DFT results

SrCu₅P₃ (space group Cmcm) | r2SCAN | interband imaginary permittivity ε″ at 3 eV: 13 | interband imaginary permittivity ε″ at 5 eV: 8.4